First-principles data

* Ga2AsP in Cm, -2% uniaxial deformation along [001]: PET-OMat-S (machine-learned potential) atomic volume 22.0 Å^3/atom